{"compound": "CoPd2Sb8", "space_group": "P-1, #2", "method": "SevenNet-0 (machine-learned potential)", "remark": "doubtful: it relaxed to a cell whose proportions differ from the given one's by over 8%", "polycrystalline shear modulus in the Voigt-Reuss-Hill approximation [GPa]": 13.85, "polycrystalline Young's modulus (Hill) [GPa]": 38.99, "polycrystalline Poisson's ratio ν (Hill average)": 0.408, "polycrystalline longitudinal sound velocity [km/s]": 3.352, "speed of sound (shear waves, polycrystal) [km/s]": 1.324, "Debye characteristic temperature from elastic data [K]": 155.3}
{"compound": "LiH3O2", "space_group": "C2/m, #12", "system": "+1.5% biaxial strain in the (001) plane, other dimensions held", "method": "PET-OMat-S+D3(BJ) (machine-learned potential)", "elastic strain energy [meV/atom]": 1.013, "half-trace of the in-plane stress tensor (compression negative) [GPa]": 1.411}
{"compound": "Sr2MgO2I2", "space_group": "C2/m, #12", "method": "DD-r2SCANH", "remark": "doubtful: the step to a band edge, which was taken from another method's bands, may not hold here", "computed energy gap [eV]": 5.58}
{"compound": "C28H30O2S2", "space_group": "P-1, #2", "method": "HSE06+D3", "effective mass of electrons [m_0]": 2.49}
{"compound": "SrIrPd", "space_group": "Imma", "method": "PBEsol", "cell volume per atom [Å^3/atom]": 19.0}
{"compound": "CoC4N2H4F2", "space_group": "Cmmm", "method": "SOGGA11", "remark": "not the ground state; doubtful: it includes the strain energy of another functional's geometry", "formation energy from the elements [eV atom⁻¹]": -0.22}
{"compound": "K2NiF4-type Sr2SnO4", "space_group": "I4/mmm, #139", "method": "PET-OMAD-S (machine-learned potential)", "cell volume per atom [Å^3/atom]": 14.7}
{"compound": "CSe2", "space_group": "R-3c, #167", "system": "at 1 GPa", "method": "HSE06+D3", "computed lowest direct bandgap [eV]": 3.002}
{"compound": "Al2NbVO8", "space_group": "Pmma, #51", "system": "+2.4% biaxial strain in the (001) plane", "method": "TASK", "computed energy gap [eV]": 3.70}
{"compound": "HfTi2Cu", "space_group": "P4/mmm, #123", "method": "PBEsol", "density ρ [g/cm3]": 8.526, "avg. NN distance rNN [angstrom]": 2.738, "a-axis lattice constant [angstrom]": 2.985, "c [angstrom]": 7.385, "average nearest-neighbor distance at the 13-coordinate Ti site [angstrom]": 2.898}
{"compound": "C6FI2N3O6", "space_group": "C2", "system": "at 0.5 GPa", "method": "HSE06+D3", "computed lowest direct bandgap [eV]": 3.084}
{"compound": "Mg5PrY2", "space_group": "I4/mmm, #139", "system": "at 4.5 GPa", "method": "PBEsol", "magnetic moment [μB/atom]": 0.28}